bare (001) surface of monoclinic HfO2, surface O atom (bonded to 2 Hf, and to Hf of the adsorbate; 0.1 Å above the adsorbate-free surface's top heavy atom) beside intact adsorbed HfCl4, surface concentration Γ = 0.95 nm⁻² by PBEsol ΔSCF on r2SCAN+rVV10 geometries (remark: its lab check passed, but had no case like this; the surface is metastable, as it has a lower form; partly dissociated, with a bond stretched by over 18%; a bond of the surface opens) -> EB(O 1s) (adsorbate-free surface E_vac = 0, calibrated to one experimental line) 535.72 eV, ΔEB(O 1s) relative to the substrate line -0.46 eV